Simulation summary

Pb3Zr2TiO9 [P3m1], neutral Li interstitial defect (Li_{i}), 30-atom supercell, referenced to the pure elements; r2SCAN+rVV10 (remark: doubtful: it includes the strain energy of another functional's geometry); formation enthalpy: 0.04 eV
Fe6PtPdNi2 [P4mm], (110) surface, 7.5 Å film; AM05; work function φ: 4.32 eV
Hf4VC5 [I4/mmm], (001) surface, film thickness 11.2 Å; vdW-DF3-opt2; work function φ: 4.23 eV
ZrWO4 [I4_1/amd], neutral Ne interstitial defect (Ne_{i}), 24 atoms per supercell; r2SCAN meta-GGA; density of electronic states g(E) within roughly 0.4 eV on either side of the Fermi level: 0.613 states/eV per atom
Ba3Pd4Au4 [I-42m], neutral H interstitial defect (H_{i}), 33 atoms per supercell; r2SCAN meta-GGA; displacement d_max of the most displaced host atom: 0.191 Å
Fe2Al3Si [Fd-3m], Cu substituting for Al, 1 in 12; DFT (PBEsol); ΔE_sub: 0.51 eV
MgCuSnS4 [Imma], Bi atom occupying a Mg lattice site (Bi_{Mg}), 1/4 substitution; WC (remark: doubtful: it includes the strain energy of another functional's geometry); ΔE_sub: 1.51 eV
TaAu2Cu [P4mm], (110) surface, film thickness 8.1 Å; r2SCAN meta-GGA; ⟨d_NN⟩: 2.672 Å; film thickness (nucleus to nucleus): 6.394 Å; min. internuclear distance: 2.601 Å
CaCuBN [P4/nmm], neutral missing B atom (V_{B}), 32 atoms per supercell; MS1; density of electronic states g(E) within roughly 0.4 eV on either side of the Fermi level: 0.251 states/eV per atom
Zr2MoGe2 [P4/mbm], (100) surface, film thickness 10.2 Å; r2SCAN meta-GGA; density of electronic states g(E) within roughly 0.2 eV on either side of the Fermi level: 0.796 states/eV per atom
TaWAu, thin (100)-oriented layer, thickness ≈ 8 Å; HSE06 hybrid DFT; density of electronic states g(E) within roughly 0.2 eV on either side of the Fermi level: 0.505 states/eV per atom
Zr2Sn [I4/mcm], (101) surface, 6.6 Å film; HISS; work function φ: 3.52 eV